[r2SCAN+rVV10] MgIn4N5 (I-4): net magnetic moment μ = 0.00 Bohr magnetons per atom
[r2SCAN+rVV10] CuLaCsTe₃ (Cmcm, orthorhombic), (100) facet: work function φ = 4.34 eV